## bare (110)-oriented tungsten surface, surface W atom (bonded to H and 10 W; level with the adsorbate-free surface's top heavy atom; one of 2 alike) beside intact adsorbed Ti(NMe2)4, θ = 0.88 nm⁻²
r²SCAN on r²SCAN+rVV10 geometries results
remark: at best metastable, as a reacted form is lower
Bader charge of W (ground state): 0.00 e
Bader charge of W (with the core hole, counting its charge): -0.58 e